Simulation summary

According to PBE, wurtzite CdTe (P63mc) has a lattice constant a of 4.680 Å, a lattice constant c of 7.674 Å, a density of 5.475 g/cm³, a mean distance to the nearest neighbour of 2.869 Å and a shortest distance between two atoms of 2.869 Å. In the lab, CdTe (P63mc) shows a = 4.57, c = 7.47 Å (hexagonal) and a density of 5.9 g/cm³ (wurtzite, 300 K).

At the PBEsol level, an In dopant on a Ga site (site 2 of 3) in Ga<sub>3</sub>AlN<sub>4</sub> (Pm) (1 in 12) shows a lattice constant a of 5.181 Å, a lattice constant b of 3.186 Å, a lattice constant c of 5.515 Å, a mean distance from the doped site to its 4 nearest neighbours of 2.109 Å and a change in volume per atom of 1.965 %.

According to PBE, cobalt monoaluminide (R-3m) has a lattice constant a of 2.711 Å, a lattice constant c of 11.67 Å, a density of 5.763 g/cm³, a mean distance to the nearest neighbour of 2.496 Å and a shortest distance between two atoms of 2.496 Å. Experiment gives CoAl (B2, Pm-3m) a density of 6.14 g/cm³ (from lattice parameters).

According to PBEsol, HfNiSi<sub>2</sub> (Pmn2<sub>1</sub>) has a lattice constant a of 3.830 Å, a lattice constant b of 5.616 Å, a lattice constant c of 5.128 Å, a density of 8.833 g/cm³, a mean distance to the nearest neighbour of 2.436 Å and a shortest distance between two atoms of 2.347 Å.

At the PBE level, a sheet of PdTa2S3Se3 shows a lattice constant a of 3.327 Å, a lattice constant b of 18.76 Å, a mean distance to the nearest neighbour of 2.467 Å, a height between the outermost atoms of 3.844 Å and a mean distance from S to its 3 nearest neighbours of 2.448 Å.

At the PBE+D3(BJ) level, V substituting for Mo in TiMoS4 (P-6m2) (1 in 4) shows a lattice constant a of 3.226 Å, a lattice constant c of 11.71 Å, a mean distance from the doped site to its 6 nearest neighbours of 2.363 Å and a change in volume per atom of -0.854 %.

At the PBEsol level, CsHClF (Ima2) shows a lattice constant a of 8.346 Å, a lattice constant b of 6.885 Å, a lattice constant c of 6.717 Å, a density of 3.242 g/cm³, a mean distance to the nearest neighbour of 1.754 Å and a shortest distance between two atoms of 1.024 Å.

According to r2SCAN, a C dopant on a B site (site 1 of 2) in GaB<sub>2</sub>As<sub>3</sub> (P3m1) (1 in 8) has a lattice constant a of 3.594 Å, a lattice constant c of 8.871 Å, a mean distance from the doped site to its 4 nearest neighbours of 2.149 Å and a change in volume per atom of -0.174 %.